First-principles data

| Formula | Symmetry | Case | Functional | Bader charge on Mg at the site closest to the fault plane [e] | d<sub>min</sub>(Mg–X) at the site nearest the fault plane, X = any neighboring atom [Å] | Bader charge on Mg in the bulk-like region far from the fault [e] | Nearest-neighbor distance of Mg far from the fault [Å] | ΔV<sub>rel</sub> at a site remote from the fault plane [Å^3] |
|---|---|---|---|---|---|---|---|---|
| cubic metallic rhodium | Fm-3m | Mg substituting for Rh at the (111) coherent twin boundary | DFT (r2SCAN) | 1.62 | 2.703 | 1.61 | 2.695 | 1.6 |
| cubic rhodium aluminide | Pm-3m | substitutional Mg on the Rh sublattice at an anti-phase boundary on (110), displacement vector 1/2[1-11], after lateral displacement from the ideal structure | DFT (r2SCAN) | 1.58 | 2.662 | 1.58 | 2.656 | 5.6 |